Simulation summary

crystal  space group  theory  density [g/cm³]  energy above competing phases [meV/atom]  cohesive energy [eV/atom]
La2(CN2)NBr  Cmmm  DFT (r2SCAN)  5.19  -86  5.97
CsNaAs2  C222_1  r²SCAN+rVV10  3.91  2  2.58